Compound; System; Theory; Remark; Deformation energy of the surface [eV]; Energy cost of distorting the adsorbate from its free geometry to its adsorbed geometry [eV]; Interaction energy of the strained adsorbate and surface in the distortion/interaction analysis [eV]; Nonlocal correlation contribution to the adsorption energy (dispersion) [eV]
SiMe3Cl adsorbed on hydroxylated wurtzite ZnO(0001), with 5.6 bridging OH per nm²; coverage 0.92 per nm², intact; r2SCAN+rVV10; "the slab has an unscreened polarization field; at best metastable, as a reacted form is lower in r2SCAN+rVV10"; 0.01; 0.01; -0.66; -0.36